DFT (r2SCAN) gives tetragonal CaCu₂Al₂ in I4/mmm, no. 139 a resistivity ρ at 300 K of 8.6 micro-ohm cm.